Relaxed structures from a DFT study of interstitial Co at the 30° Shockley partial in Ge (Fd-3m)

They can include metastable forms and reference structures, such as a clean host or a free molecule. Learned potentials proposed many of the starting structures, and made any amorphous part.

The defect in the dipole's cell (CoGe576, net moment 1 μB), relaxed in r2SCAN:
577
Lattice="21.4749 -19.7064 0.976 20.3655 19.7064 -0.8394 0 0 16.0607" pbc="T T T"
Ge 12.516 9.427 -0.335
Ge 28.772 10.251 -0.284
Ge 17.225 6.145 -0.161
Ge 26.494 6.961 -0.192
Ge 26.472 9.411 -0.199
Ge 14.859 10.231 -0.207
Ge 14.89 12.699 -0.174
Ge 21.942 2.86 -0.054
Ge 17.279 3.687 -0.094
Ge 24.244 3.685 -0.083
Ge 24.188 6.139 -0.137
Ge 19.547 6.958 -0.133
Ge 19.527 9.416 -0.146
Ge 21.847 10.234 -0.144
Ge 21.855 12.693 -0.111
Ge 17.229 13.516 -0.114
Ge 24.17 13.514 -0.141
Ge 24.207 15.971 -0.073
Ge 17.31 15.976 -0.018
Ge 19.642 16.808 -0.006
Ge 19.746 -0.417 0.085
Ge 15.199 0.405 0.072
Ge 22.045 0.404 0.06
Ge 12.935 -0.429 0.152
Ge 12.967 -2.901 0.285
Ge 26.874 -2.865 0.267
Ge 29.326 -6.953 0.426
Ge 10.747 -6.303 0.458
Ge 10.74 -3.896 0.458
Ge 31.674 -3.632 0.49
Ge 8.411 -7.024 0.583
Ge 31.668 -6.115 0.551
Ge 6.143 -2.894 0.703
Ge 34.045 -2.839 0.893
Ge 6.206 -0.409 0.877
Ge 3.95 0.428 0.977
Ge 41.304 -0.425 1.116
Ge 39.022 0.42 1.178
Ge 4.234 2.887 1.203
Ge 6.603 3.687 1.282
Ge 34.262 -0.388 1.351
Ge 6.648 6.154 1.369
Ge 34.561 3.777 1.501
Ge 34.582 6.213 1.541
Ge 8.997 6.939 1.581
Ge 32.259 2.994 1.712
Ge 13.713 6.138 1.748
Ge 29.958 7.005 1.663
Ge 29.943 9.445 1.69
Ge 11.351 10.259 1.651
Ge 9.601 -0.653 1.793
Ge 11.435 2.811 1.753
Ge 13.755 3.672 1.831
Ge 27.666 6.152 1.802
Ge 16.043 6.956 1.832
Ge 16.033 9.419 1.814
Ge 25.314 10.227 1.818
Ge 25.315 12.677 1.846
Ge 18.457 2.863 1.938
Ge 25.415 2.865 1.925
Ge 20.769 3.681 1.941
Ge 27.708 3.697 1.856
Ge 20.713 6.137 1.884
Ge 23.026 6.956 1.871
Ge 23.003 9.41 1.86
Ge 18.362 10.235 1.86
Ge 18.381 12.696 1.896
Ge 20.707 13.516 1.909
Ge 30.098 -0.406 2.032
Ge 25.547 0.41 2.018
Ge 20.766 15.974 1.991
Ge 23.085 16.806 1.965
Ge 16.285 -0.42 2.133
Ge 23.248 -0.418 2.06
Ge 11.749 0.384 2.133
Ge 18.585 0.408 2.089
Ge 18.769 -16.814 2.195
Ge 21.091 -15.984 2.173
Ge 21.14 -13.526 2.247
Ge 21.06 -3.691 2.208
Ge 16.416 -2.876 2.222
Ge 23.37 -2.873 2.212
Ge 16.526 -12.686 2.306
Ge 23.466 -12.708 2.263
Ge 16.524 -10.237 2.331
Ge 23.48 -10.246 2.295
Ge 18.835 -9.419 2.291
Ge 25.809 -9.433 2.343
Ge 18.81 -6.965 2.278
Ge 25.796 -6.969 2.322
Ge 14.171 -6.166 2.345
Ge 21.123 -6.147 2.267
Ge 14.125 -3.712 2.29
Ge 28.083 -3.683 2.314
Ge 28.125 -6.148 2.404
Ge 9.582 -3.01 2.433
Ge 30.409 -2.832 2.407
Ge 32.243 0.64 2.362
Ge 30.493 -10.281 2.512
Ge 11.895 -9.462 2.453
Ge 11.881 -7.023 2.478
Ge 32.85 -6.966 2.588
Ge 7.256 -6.217 2.61
Ge 7.278 -3.778 2.655
Ge 35.196 -6.167 2.793
Ge 7.58 0.375 2.802
Ge 35.241 -3.698 2.885
Ge 37.613 -2.897 2.96
Ge 2.84 -0.427 2.979
Ge 0.558 0.417 3.041
Ge 37.899 -0.437 3.175
Ge 35.641 0.399 3.27
Ge 7.802 2.823 3.272
Ge 35.7 2.885 3.448
Ge 10.177 6.08 3.626
Ge 33.427 7.016 3.566
Ge 10.173 3.584 3.687
Ge 31.098 3.885 3.682
Ge 31.091 6.292 3.686
Ge 12.513 6.934 3.731
Ge 12.518 9.417 3.687
Ge 28.788 10.238 3.728
Ge 26.504 6.968 3.817
Ge 26.478 9.419 3.813
Ge 14.854 10.238 3.808
Ge 14.877 12.711 3.84
Ge 14.949 2.855 3.884
Ge 28.869 2.889 3.861
Ge 17.272 3.678 3.925
Ge 24.249 3.685 3.928
Ge 17.219 6.138 3.857
Ge 24.198 6.14 3.875
Ge 19.542 6.955 3.883
Ge 19.527 9.414 3.87
Ge 21.847 10.234 3.872
Ge 21.863 12.693 3.903
Ge 17.217 13.517 3.906
Ge 24.182 13.514 3.872
Ge 24.232 15.973 3.94
Ge 28.905 0.418 4.002
Ge 21.947 2.863 3.958
Ge 17.269 15.978 3.994
Ge 19.608 16.807 4.009
Ge 19.79 -0.413 4.087
Ge 26.639 -0.414 4.077
Ge 15.074 0.402 4.121
Ge 22.087 0.408 4.063
Ge 22.224 -16.816 4.172
Ge 17.636 -15.979 4.226
Ge 24.563 -15.986 4.196
Ge 17.586 -3.696 4.23
Ge 24.553 -3.696 4.24
Ge 19.885 -2.869 4.2
Ge 12.767 -0.455 4.231
Ge 17.671 -13.522 4.293
Ge 24.621 -13.525 4.275
Ge 19.987 -12.702 4.264
Ge 26.96 -12.714 4.341
Ge 19.992 -10.243 4.295
Ge 15.366 -9.421 4.349
Ge 22.312 -9.426 4.299
Ge 15.343 -6.972 4.341
Ge 22.289 -6.968 4.284
Ge 24.611 -6.154 4.311
Ge 17.648 -6.149 4.286
Ge 12.97 -2.903 4.308
Ge 26.869 -2.864 4.277
Ge 13.066 -10.261 4.431
Ge 26.985 -10.244 4.366
Ge 29.334 -6.948 4.439
Ge 29.325 -9.432 4.489
Ge 10.7 -6.173 4.483
Ge 31.674 -6.098 4.545
Ge 10.683 -3.71 4.491
Ge 31.687 -3.604 4.482
Ge 8.407 -7.021 4.598
Ge 6.19 -2.926 4.711
Ge 6.405 -0.459 4.825
Ge 34.078 -2.859 4.892
Ge 4.105 0.408 4.942
Ge 32.313 0.637 4.929
Ge 41.238 -0.427 5.171
Ge 38.954 0.415 5.242
Ge 4.258 2.877 5.207
Ge 34.454 -0.423 5.252
Ge 6.618 3.679 5.277
Ge 6.658 6.15 5.373
Ge 34.587 3.778 5.475
Ge 34.592 6.215 5.546
Ge 32.291 2.993 5.589
Ge 9.003 6.939 5.591
Ge 29.948 7.025 5.728
Ge 29.94 9.459 5.732
Ge 11.347 10.27 5.661
Ge 11.404 2.793 5.784
Ge 13.703 6.122 5.771
Ge 27.659 6.16 5.823
Ge 16.035 6.95 5.848
Ge 16.029 9.416 5.826
Ge 25.314 10.224 5.834
Ge 30.264 -0.364 5.93
Ge 25.408 2.87 5.945
Ge 13.738 3.651 5.854
Ge 27.7 3.707 5.862
Ge 20.716 6.138 5.897
Ge 23.028 6.955 5.882
Ge 23.003 9.408 5.874
Ge 18.36 10.231 5.874
Ge 18.383 12.692 5.905
Ge 25.31 12.673 5.868
Ge 20.709 13.516 5.919
Ge 18.462 2.863 5.951
Ge 20.773 3.682 5.954
Ge 20.763 15.975 5.993
Ge 23.089 16.808 5.967
Ge 16.324 -0.42 6.099
Ge 23.219 -0.417 6.105
Ge 18.613 0.409 6.073
Ge 25.508 0.415 6.076
Ge 18.757 -16.817 6.216
Ge 21.082 -15.984 6.195
Ge 21.05 -3.692 6.219
Ge 16.423 -2.876 6.231
Ge 23.356 -2.872 6.218
Ge 21.134 -13.525 6.266
Ge 16.532 -12.682 6.314
Ge 23.46 -12.702 6.282
Ge 16.525 -10.233 6.345
Ge 23.48 -10.24 6.311
Ge 18.836 -9.418 6.308
Ge 18.808 -6.964 6.297
Ge 25.802 -6.96 6.335
Ge 21.119 -6.147 6.284
Ge 14.132 -3.713 6.312
Ge 28.092 -3.661 6.32
Ge 11.575 0.357 6.257
Ge 11.895 -9.461 6.442
Ge 25.811 -9.426 6.36
Ge 11.885 -7.025 6.442
Ge 14.177 -6.167 6.353
Ge 28.134 -6.133 6.412
Ge 30.428 -2.801 6.395
Ge 30.494 -10.281 6.526
Ge 32.838 -6.951 6.598
Ge 7.25 -6.225 6.633
Ge 9.551 -3 6.583
Ge 7.257 -3.788 6.706
Ge 35.184 -6.162 6.817
Ge 35.22 -3.693 6.922
Ge 2.906 -0.424 6.935
Ge 7.394 0.413 6.928
Ge 37.585 -2.889 6.987
Ge 0.622 0.417 7.007
Ge 37.763 -0.419 7.234
Ge 9.531 -0.648 7.259
Ge 35.469 0.449 7.338
Ge 7.766 2.847 7.306
Ge 35.66 2.917 7.468
Ge 10.168 6.086 7.645
Ge 33.432 7.015 7.576
Ge 10.155 3.592 7.709
Ge 31.147 3.72 7.665
Ge 31.134 6.177 7.685
Ge 12.507 6.94 7.745
Ge 12.515 9.424 7.698
Ge 28.772 10.253 7.749
Ge 26.493 6.963 7.837
Ge 26.472 9.412 7.831
Ge 14.855 10.237 7.822
Ge 14.883 12.707 7.849
Ge 29.063 0.453 7.948
Ge 14.965 2.853 7.898
Ge 28.864 2.9 7.864
Ge 17.279 3.687 7.937
Ge 24.243 3.686 7.946
Ge 17.226 6.145 7.87
Ge 24.188 6.14 7.893
Ge 19.548 6.959 7.898
Ge 19.528 9.417 7.885
Ge 21.848 10.234 7.887
Ge 21.855 12.692 7.92
Ge 17.223 13.517 7.913
Ge 24.17 13.513 7.89
Ge 21.941 2.86 7.976
Ge 17.278 15.978 8.001
Ge 24.208 15.97 7.958
Ge 19.621 16.808 8.016
Ge 19.745 -0.416 8.116
Ge 26.754 -0.405 8.053
Ge 15.2 0.405 8.104
Ge 22.044 0.405 8.093
Ge 22.238 -16.817 8.179
Ge 17.618 -15.982 8.244
Ge 24.575 -15.989 8.199
Ge 17.582 -3.692 8.249
Ge 24.536 -3.689 8.241
Ge 19.884 -2.871 8.219
Ge 12.935 -0.429 8.184
Ge 17.662 -13.523 8.309
Ge 24.627 -13.527 8.282
Ge 19.981 -12.703 8.282
Ge 19.992 -10.244 8.311
Ge 22.312 -9.425 8.315
Ge 22.293 -6.966 8.297
Ge 17.638 -6.148 8.304
Ge 24.615 -6.149 8.323
Ge 12.969 -2.9 8.317
Ge 26.845 -2.859 8.265
Ge 26.967 -12.722 8.351
Ge 26.986 -10.25 8.379
Ge 13.05 -10.244 8.445
Ge 15.36 -9.427 8.364
Ge 15.333 -6.976 8.359
Ge 29.323 -9.433 8.503
Ge 29.324 -6.948 8.454
Ge 10.748 -6.302 8.49
Ge 10.741 -3.896 8.491
Ge 31.645 -3.594 8.492
Ge 8.411 -7.023 8.615
Ge 31.66 -6.09 8.561
Ge 6.144 -2.895 8.734
Ge 34.02 -2.841 8.923
Ge 6.205 -0.409 8.909
Ge 3.949 0.428 9.008
Ge 41.306 -0.426 9.141
Ge 39.024 0.416 9.199
Ge 4.234 2.887 9.234
Ge 34.287 -0.395 9.341
Ge 6.603 3.688 9.313
Ge 6.649 6.156 9.399
Ge 34.566 3.774 9.517
Ge 34.586 6.212 9.564
Ge 8.997 6.942 9.611
Ge 32.255 3.021 9.708
Ge 29.958 7.009 9.699
Ge 29.944 9.448 9.725
Ge 11.346 10.272 9.675
Ge 9.601 -0.653 9.825
Ge 11.435 2.811 9.784
Ge 13.713 6.138 9.78
Ge 27.665 6.157 9.832
Ge 16.031 9.423 9.842
Ge 25.315 10.227 9.849
Ge 13.755 3.671 9.863
Ge 27.707 3.705 9.883
Ge 20.714 6.137 9.915
Ge 16.042 6.959 9.861
Ge 23.027 6.955 9.902
Ge 23.004 9.409 9.891
Ge 18.361 10.238 9.89
Ge 18.377 12.7 9.924
Ge 25.315 12.677 9.877
Ge 20.704 13.518 9.938
Ge 30.091 -0.386 10.038
Ge 25.554 0.413 10.048
Ge 18.459 2.862 9.969
Ge 25.416 2.868 9.953
Ge 20.771 3.68 9.973
Ge 20.756 15.977 10.014
Ge 23.078 16.807 9.99
Ge 23.254 -0.416 10.09
Ge 18.586 0.408 10.122
Ge 18.768 -16.817 10.221
Ge 21.089 -15.986 10.202
Ge 21.062 -3.689 10.237
Ge 23.372 -2.871 10.239
Ge 16.287 -0.42 10.165
Ge 11.75 0.384 10.164
Ge 21.138 -13.527 10.277
Ge 16.527 -12.685 10.334
Ge 23.464 -12.709 10.294
Ge 23.478 -10.248 10.325
Ge 18.836 -9.418 10.321
Ge 18.811 -6.964 10.308
Ge 21.124 -6.146 10.297
Ge 14.127 -3.711 10.322
Ge 28.015 -3.684 10.304
Ge 16.419 -2.876 10.255
Ge 32.264 0.653 10.269
Ge 16.525 -10.235 10.36
Ge 25.806 -9.434 10.373
Ge 25.791 -6.971 10.35
Ge 14.172 -6.165 10.376
Ge 28.116 -6.146 10.429
Ge 30.307 -2.822 10.372
Ge 30.492 -10.277 10.542
Ge 11.896 -9.461 10.485
Ge 11.882 -7.022 10.51
Ge 9.582 -3.01 10.464
Ge 32.844 -6.945 10.605
Ge 7.256 -6.218 10.642
Ge 7.278 -3.779 10.687
Ge 35.192 -6.163 10.823
Ge 7.58 0.375 10.833
Ge 35.217 -3.695 10.921
Ge 37.599 -2.897 10.994
Ge 2.834 -0.426 11.01
Ge 0.55 0.417 11.072
Ge 37.905 -0.439 11.196
Ge 35.649 0.401 11.269
Ge 7.802 2.824 11.302
Ge 35.698 2.885 11.471
Ge 33.431 7.01 11.594
Ge 10.173 3.585 11.717
Ge 31.102 3.875 11.705
Ge 10.177 6.083 11.655
Ge 31.096 6.284 11.716
Ge 12.517 9.426 11.712
Ge 12.512 6.94 11.758
Ge 26.478 9.418 11.846
Ge 14.854 10.242 11.837
Ge 28.789 10.235 11.763
Ge 14.95 2.854 11.915
Ge 28.867 2.899 11.888
Ge 17.219 6.139 11.886
Ge 24.2 6.139 11.907
Ge 19.542 6.956 11.913
Ge 26.505 6.967 11.851
Ge 19.526 9.415 11.899
Ge 21.847 10.235 11.902
Ge 14.877 12.714 11.871
Ge 21.861 12.694 11.932
Ge 17.218 13.52 11.937
Ge 24.18 13.514 11.902
Ge 28.934 0.434 12.036
Ge 21.95 2.862 11.989
Ge 17.272 3.679 11.955
Ge 24.253 3.683 11.96
Ge 17.271 15.982 12.025
Ge 24.228 15.973 11.967
Ge 19.609 16.809 12.036
Ge 19.794 -0.414 12.118
Ge 26.66 -0.401 12.106
Ge 22.093 0.407 12.094
Ge 22.221 -16.816 12.202
Ge 24.562 -15.986 12.226
Ge 19.892 -2.87 12.234
Ge 15.074 0.402 12.152
Ge 17.635 -15.979 12.252
Ge 17.671 -13.523 12.321
Ge 24.621 -13.524 12.305
Ge 19.987 -12.702 12.295
Ge 19.992 -10.243 12.326
Ge 22.312 -9.426 12.329
Ge 22.29 -6.967 12.314
Ge 24.612 -6.153 12.343
Ge 17.649 -6.15 12.317
Ge 17.591 -3.696 12.262
Ge 24.55 -3.693 12.274
Ge 12.97 -2.903 12.339
Ge 26.861 -2.854 12.297
Ge 12.767 -0.455 12.262
Ge 26.962 -12.711 12.371
Ge 26.987 -10.24 12.396
Ge 15.367 -9.423 12.379
Ge 15.344 -6.973 12.371
Ge 31.55 -3.583 12.421
Ge 13.068 -10.266 12.461
Ge 29.328 -9.421 12.517
Ge 29.34 -6.931 12.466
Ge 10.7 -6.174 12.514
Ge 10.683 -3.711 12.522
Ge 8.407 -7.023 12.631
Ge 31.686 -6.069 12.572
Ge 6.186 -2.925 12.739
Ge 32.397 0.653 12.786
Ge 6.403 -0.458 12.855
Ge 34.17 -2.855 12.99
Ge 4.102 0.409 12.972
Ge 41.227 -0.424 13.204
Ge 4.257 2.878 13.237
Ge 34.562 -0.406 13.306
Ge 38.939 0.416 13.277
Ge 6.618 3.681 13.307
Co 32.253 -1.574 13.404
Ge 6.659 6.152 13.403
Ge 34.578 3.759 13.506
Ge 32.278 2.958 13.617
Ge 34.588 6.201 13.575
Ge 9.004 6.944 13.619
Ge 11.348 10.283 13.686
Ge 11.404 2.793 13.814
Ge 13.702 6.125 13.799
Ge 29.955 7.01 13.763
Ge 29.944 9.449 13.765
Ge 13.737 3.653 13.883
Ge 27.705 3.703 13.898
Ge 20.716 6.137 13.926
Ge 27.661 6.156 13.856
Ge 16.034 6.951 13.877
Ge 23.028 6.954 13.913
Ge 16.029 9.416 13.855
Ge 23.002 9.408 13.904
Ge 18.36 10.231 13.904
Ge 25.313 10.224 13.865
Ge 18.383 12.693 13.936
Ge 25.309 12.673 13.898
Ge 20.709 13.517 13.949
Ge 30.244 -0.391 13.983
Ge 18.463 2.863 13.981
Ge 25.413 2.867 13.978
Ge 20.774 3.681 13.985
Ge 20.765 15.976 14.021
Ge 23.09 16.809 13.996
Ge 16.324 -0.421 14.129
Ge 23.228 -0.418 14.136
Ge 18.614 0.409 14.103
Ge 25.52 0.411 14.11
Ge 18.752 -16.816 14.246
Ge 21.078 -15.985 14.225
Ge 21.132 -13.526 14.296
Ge 16.529 -12.69 14.344
Ge 23.459 -12.705 14.312
Ge 23.478 -10.244 14.341
Ge 18.835 -9.421 14.339
Ge 18.808 -6.966 14.328
Ge 21.12 -6.148 14.316
Ge 14.133 -3.715 14.342
Ge 21.059 -3.692 14.256
Ge 28.058 -3.674 14.349
Ge 16.424 -2.877 14.261
Ge 23.368 -2.873 14.261
Ge 11.574 0.357 14.286
Ge 16.523 -10.239 14.376
Ge 25.808 -9.431 14.391
Ge 25.799 -6.967 14.366
Ge 14.177 -6.168 14.384
Ge 28.131 -6.143 14.444
Ge 11.896 -9.465 14.472
Ge 11.886 -7.029 14.472
Ge 30.393 -2.876 14.495
Ge 30.496 -10.273 14.554
Ge 32.847 -6.931 14.633
Ge 9.548 -3 14.613
Ge 7.248 -6.224 14.663
Ge 7.255 -3.787 14.735
Ge 35.2 -6.162 14.858
Ge 35.291 -3.696 14.994
Ge 37.629 -2.882 15.039
Ge 2.902 -0.423 14.965
Ge 0.616 0.417 15.039
Ge 7.394 0.414 14.957
Ge 9.53 -0.647 15.287
Ge 37.751 -0.409 15.282
Ge 7.766 2.848 15.335
Ge 35.458 0.483 15.418
Ge 35.663 2.939 15.514
Ge 33.432 7.006 15.607
Ge 10.155 3.593 15.738
Ge 31.149 3.681 15.715
Ge 10.168 6.088 15.674
Ge 31.141 6.15 15.718
Ge 12.506 6.942 15.773
Ge 14.964 2.854 15.926
Ge 28.862 2.877 15.901
Ge 29.074 0.424 16.002
Ge 26.76 -0.414 16.094
Ge 22.235 -16.817 16.209
Ge 24.574 -15.989 16.23
Ge 17.623 -15.974 16.278
Ge 17.665 -13.518 16.341
Ge 24.626 -13.528 16.312
Ge 19.983 -12.7 16.313
Ge 19.994 -10.242 16.342
Ge 22.314 -9.424 16.346
Ge 22.296 -6.966 16.329
Ge 17.637 -6.15 16.334
Ge 17.582 -3.694 16.279
Ge 24.555 -3.691 16.289
Ge 19.884 -2.872 16.251
Ge 26.966 -12.724 16.381
Ge 26.986 -10.252 16.409
Ge 15.359 -9.431 16.395
Ge 15.332 -6.98 16.389
Ge 24.618 -6.15 16.356
Ge 13.049 -10.251 16.475
Ge 29.323 -9.436 16.534
